First-principles data

| Formula | Space group | System | Method | Result | expt. |
|---|---|---|---|---|---|
| Ga3Th(10-11) slab | P63/mmc | - | r2SCAN | work function 4.06 eV | - |
| Fe3Sn | R-3m | interstitial H | r2SCAN | change in the cell's net magnetic moment due to a single hydrogen interstitial -0.14 μ_B; drop in the cell's total magnetization with one H atom added 0.14 μ_B | - |
| YLiO2 | R-3m | - | r2SCAN | ρ 4.35 g cm⁻³; decomposition energy ΔEd (compound minus competing phases) 106 meV/atom; cohesive energy Ec 5.91 eV atom⁻¹ | YLiO2 (phase not stated): density = 4.12 g/cm³ |
| Ti2Al2Gd4Ca2NaKO16 | Cmm2 | - | r2SCAN | E_f -3.34 eV atom⁻¹ | - |
| InTm2Si2(211) slab | P4/mbm | - | r2SCAN | surface energy σ 1.05 J/m² | - |
| Pt7Te2 | R32 | - | r2SCAN+D4 | net magnetic moment μ 0.00 μB per atom | - |
| Fe3Mn3Zr4Si2(10-13) slab | P-6m2 | - | r2SCAN | surface energy σ 2.16 J/m² | - |
| MgLi5NaTe4(001) slab | P21/m | - | r2SCAN+rVV10 | EA (semi-local DFT) 1.48 eV; ionization energy (IE) calculated with a semilocal XC functional 4.30 eV | - |